Simulation summary

When monoclinic ScCuSSe in #12 is calculated with PBEsol, the mean atomic volume is 18.8 Å^3/atom.